Calculated properties

clean In₂O₃(111) surface of the bixbyite phase, ligand transfer O* + SOF2 → O-SOF* + F*, which hands F to a top In atom (originally bonded to 5 O), surface unit cell of 1.78 nm²
functional: rev-vdW-DF2//r2SCAN+rVV10
remark: not checked against measurements; a ligand has nearly transferred in the adsorbed state
adsorption energy before reaction (negative if bound): -0.74 eV

tetragonal TiSrO₃ in I4/mcm, tetragonal, Co dopant on a Ti site, spin-polarized, total moment 1 μB at charge state 0 and 2 μB at charge state -1, not the lowest-energy structure but a metastable one at charge state -1
functional: HISS
remark: the spin is unsure; a lower electronic state was found; depends on the cell's size; may include a distortion of the host itself; such barriers missed their lab check, and real ones can be far lower
Marcus capture barrier (electron capture at charge 0): 0.42 eV
classical capture barrier from the configuration-coordinate curves (hole capture at charge -1): 0.00 eV
Marcus capture barrier (hole capture at charge -1): 0.00 eV

the reaction SiH3CH3* → CH3* + SiH3* on Co/Si-terminated CoSi(100) precovered with 13.7 Si per nm², 1.17 nm² cell
functional: rev-vdW-DF2
remark: this method missed its lab check on clean surfaces' barriers; the clean surface was searched harder than the layer; it binds differently on the clean surface; the clean surface's value is doubtful
energy of the transition state less that on the clean surface, both relative to the gas: 1.70 eV

elementary step CH₃CH(CH₃)NCHCH₃* + * → CH₃CH(CH₃)NCCH₃* + H* on NiAl(100) with Al termination
functional: optB88-vdW//rev-vdW-DF2
remark: the same calculation in rev-vdW-DF2 missed its lab check
activation barrier from the adsorbed reactant: 0.49 eV
energy of the transition state relative to the gas-phase reactant: -2.05 eV

amorphous multicomponent oxide with In, Ga and Zn cations in a mole ratio of 10:1:1, In atom (with a share of the trapped electrons; neighbours O at 2.06, 2.21, 2.22, 2.24 and 2.29 Å; nearest metal In at 3.03 Å; 2.75 Å from the defect) at interstitial H (charge -1; as a hydroxyl; nearest metals Zn at 2.5 Å, In at 2.6 Å, In at 2.8 Å, In at 2.9 Å and In at 3.3 Å)
functional: r2SCAN
remark: such values missed their lab check, which had only other elements; a learned potential made the glass; it may ionize in a larger cell; metals trap two of the electrons, and in HSE06 such forms are almost never as stable as charge +1
quadrupole coupling C_Q of ¹¹⁵In: 178 MHz
field-gradient asymmetry η: 0.88

PdSi in Pnma, orthorhombic, isolated [001] nanowire with a diameter of 0.86 nm, made, 24 atoms/cell, cell formula Pd₁₂Si₁₂, 300 K, I ∥ wire axis
functional: RPBE on rescaled r2SCAN geometries
remark: not checked against measurements; partly reconstructed from the ideal cut
ballistic conductance: 2.22 G₀
ballistic conductance per cross-sectional area: 0.291 ×10¹⁵ S/m²
ratio to the bulk's ballistic conductance per area: 0.658
ratio to the bulk's conductivity (at the same constant relaxation time): 0.317

beta-Ga₂O₃ in C2/m, monoclinic, pair made of a Ca dopant on a Ga site and a Ga-site vacancy, Ga sites with 4 O ligands, mean bond length 1.84 Å, and 4 O ligands, mean bond length 1.84 Å, net spin moment 4 μB when the charge is +2 and 3 μB when it is +1, metastable geometry at charge +1
functional: r2SCAN
remark: it has rearranged away from the named sites; one charge is never the lowest (negative U); the same atoms are lower as another defect; the spin is unsure; one charge would lose its carrier to a band; this method missed its lab check
transition level above valence band (+2/+1): -0.06 eV
transition level below conduction band (+2/+1): 3.08 eV

the reaction Ir(acac)(CO)2* → Ir(CO)2* + acac* on Ir(111) precovered with 5.6 CO per nm², 1.61 nm² cell, acac: acetylacetonate
functional: harmonic transition-state theory on RPBE//rev-vdW-DF2
remark: DFT didn't follow the whole path; may be too fast, as any rise to the separated fragments isn't counted
log10 of the reaction probability per collision from the gas (300 °C, if the layer doesn't block it): -25.8

TiSi₂O₆ glass, one CO2 molecule, at one cell's bottleneck, in a ring of 1 Ti, 7 Si and 8 O atoms, centred 1.98 Å from the nearest atom of the undisturbed glass, closest contact C to O 2.42 Å
functional: r2SCAN on r2SCAN+rVV10 geometries
remark: not checked against measurements; a learned potential made the glass; for the intact gas, which may also react with the glass
barrier to permeation (highest point of the easiest path through the glass, relative to the free gas): 1.34 eV
barrier to diffusion (highest point of the easiest path through the glass, relative to the lowest site): 1.46 eV

pristine TiN(100), C atom (bonded to F, and to N and 2 Ti of the surface) of intact adsorbed CF, 0.86 nm⁻² coverage
functional: RPBE ΔSCF on r2SCAN+rVV10 geometries
remark: its lab check passed, but had no case like this; at best metastable, as a reacted form is lower
core-level C 1s binding energy (from the Fermi level, calibrated to one measured line): 284.92 eV

CoSi₂ in Fm-3m, cubic, one P atom captured by the Co monovacancy, P neighboring 8 Si, incl. Co vacancy formation, μ_P from P2(g), μ_Co from pure Co
functional: PBEsol on rescaled r2SCAN geometries
remark: not checked against measurements
solution energy (without zero-point energy): 0.44 eV
solution energy (with zero-point energy from r2SCAN): 0.46 eV

H₂O₂(aq) + Al(OH)₂(NHAlF₂(H₂O))(H₂O)(aq) → AlF₂(OOH)(H₂O)(aq) + Al(OH)₂(NH₂)(H₂O)(aq), pure water as a continuum only, non-dissociated solutes at 1 mol/L
functional: r2SCAN-D4/SMD//B3LYP-D4
remark: checked against only a few measurements
Gibbs energy of reaction at 25 °C: -10.2 kJ/mol